Calculations on Te on the Br site (Te_Br) (site 4 of 5) in Y₆NiBr₁₀ in P-1, no. 2 (1/20 substitution) with r2SCAN+rVV10 (remark: doubtful: it includes the strain energy of another functional's geometry) yield a substitution energy of 1.76 eV.